Sc2InN3 in P2/m, Hg substituting for In, 1 in 4
functional: optB88-vdW
remark: doubtful: it includes the strain energy of another functional's geometry
substitution energy: 3.1 eV

NiMnSe2(10-10) surface in #164, d_slab = 6.3 Å
functional: r²SCAN
density of states within about 0.2 eV of the Fermi level: 0.559 states/eV per atom
spin polarisation near the Fermi level: 22.23 %
largest spin moment on one atom: 4.378 μB

Mo5Ta3 in #139
functional: PBEsol
volume: 16 Å³/atom

Zn2CdSe2Te(11-20) surface in #156, d_slab = 8.4 Å
functional: SCAN+rVV10
electron affinity: 3.9 eV

Mg3Sc4Hf in P4/mmm, (110) surface, 11.4 Å film
functional: HSE06
calculated band gap: 0.0 eV

Zr6NO in R-3, neutral O vacancy, 32-atom cell
functional: r²SCAN
density of states within about 0.4 eV of the Fermi level: 0.670 states/eV per atom

ZrHf3O in #221, nitrogen at the oxygen position, x_N = 25%
functional: r²SCAN
density of states within about 0.4 eV of the Fermi level: 0.689 states/eV per atom

MnSrSb2 in #129, tin at the antimony position (8-fold site), substituted fraction x = 1/16
functional: rVV10
remark: not the ground state; doubtful: it includes the strain energy of another functional's geometry
substitution energy: 0.3 eV

tetragonal perovskite TiBaO3
functional: PBEsol
calculated widest gap near the Fermi level: 1.849 eV
calculated gap between filled and empty levels: 1.849 eV
measured: band gap = 3.1 eV (bulk)

Cs2Ca2H2ClF3 in Fmmm
functional: PBEsol
hole mass (harmonic mean over directions): 0.886 m_e
shear modulus (Hill average): 22.68 GPa
Young's modulus (Hill average): 56.37 GPa
highest zone-centre vibration of the computed cell: 1006 cm⁻¹
Poisson's ratio (Hill average): 0.242
longitudinal speed of sound in a polycrystal: 4.335 km/s

PbSnO3 in C2/m, (110) surface, 12.7 Å film
functional: SevenNet-l3i5 (machine-learned potential)
surface energy: 0.5 J/m2

Zn3Sr(100) surface in #12, d_slab = 10.6 Å
functional: r2SCAN+rVV10
density of states within about 0.4 eV of the Fermi level: 0.475 states/eV per atom

D019 PtCo3
functional: EAM (force field)
volume: 12 Å³/atom

GaIn6As6Sb in #1, neutral arsenic monovacancy (site 3 of 6), supercell size: 28 atoms
functional: N12
calculated gap between filled and empty levels: 0.000 eV

In3Pd12Sb in #123, neutral antimony antisite on the indium site (site 1 of 2), supercell size: 32 atoms
functional: r2SCAN+SOC
density of states within about 0.4 eV of the Fermi level: 0.518 states/eV per atom

Al3GaP3As in #38, neutral arsenic antisite on the aluminum site (next to 4 P), 32-atom host supercell, chemical potentials taken from the elemental phases
functional: r²SCAN
formation energy: 3.1 eV

NiCuCa4 in #31
functional: PET-OMat-S (machine-learned potential)
shear modulus (Hill average): 12.79 GPa
Young's modulus (Hill average): 32.81 GPa
highest zone-centre vibration of the computed cell: 193.6 cm⁻¹
energy of mixing from Ca2Ni and Ca2Cu in the Pnma structure: -1.304 meV/atom
Poisson's ratio (Hill average): 0.283
longitudinal speed of sound in a polycrystal: 3.976 km/s

AlTa4C3 MAX phase, palladium at the tantalum position (6-fold site), x_Pd = 3.12%
functional: TM
density of states within about 0.4 eV of the Fermi level: 0.315 states/eV per atom

PtHf10Sb5 in #5, neutral antimony monovacancy (next to 10 Hf), 32-atom host supercell, chemical potentials taken from the elemental phases
functional: r²SCAN
formation energy: 4.1 eV

Co8RhTi3 in #10
functional: mBEEF
remark: doubtful
net magnetic moment: 0.7 μB/atom

NiPS in #14
functional: PBEsol+DMFT
calculated band gap: 0.0 eV

Rh4TiMg3 in #166, neutral magnesium monovacancy (next to 6 Mg and 8 Rh), 32-atom host supercell, chemical potentials taken from the elemental phases
functional: r²SCAN
formation energy: 3.4 eV

Mo4TiS8Se2, ultrathin sheet
functional: r²SCAN
lattice constant a: 3.233 Å
lattice constant b: 14.19 Å
height between the outermost atoms: 3.304 Å

NiF2 in #65, copper at the nickel position, substituted fraction x = 1/8
functional: PBEsol
remark: doubtful: it relaxed to a cell whose proportions differ from the given one's by over 8%
substitution energy: 0.6 eV

Cu3Ag5 in #107
functional: PBEsol
formation energy: 0.1 eV/atom

V3HfC4(11-20) surface in #166, d_slab = 7.5 Å
functional: r²SCAN
density of states within about 0.2 eV of the Fermi level: 0.442 states/eV per atom

Mg4Cd6Se3STe6 in C2
functional: PBEsol
hole mass (harmonic mean over directions): 0.298 m_e
energy of mixing from Mg2Cd3Se2Te3 and Mg2Cd3S2Te3 in the I-4m2 structure: 0.407 meV/atom

WTa15 in #221, vanadium at the tantalum position (site 1 of 4), substituted fraction x = 1/30
functional: rev-vdW-DF2
remark: doubtful: it includes the strain energy of another functional's geometry
substitution energy: 0.3 eV

stannite CdAg2GeSe4(100) surface, d_slab = 8.8 Å
functional: HSE06
mean distance to the nearest neighbour: 2.435 Å
distance between the film's outermost nuclei: 9.127 Å
shortest distance between two atoms: 2.316 Å

Zn3SSeTe in #44, neutral selenium monovacancy, supercell size: 30 atoms
functional: HSE06
calculated widest gap near the Fermi level: 2.155 eV
calculated gap between filled and empty levels: 2.155 eV

Zn2SnSiN4 in I-4, Fe substituting for Sn, 1 in 5
functional: r2SCANh
calculated widest gap near the Fermi level: 1.974 eV
calculated gap between filled and empty levels: 0.000 eV
net spin moment of the cell: 4 μB
largest spin moment on one atom: 3.544 μB

AlVO3(100) surface in #11, d_slab = 4.9 Å
functional: HSE06
remark: not the ground state
surface energy: 1.5 J/m2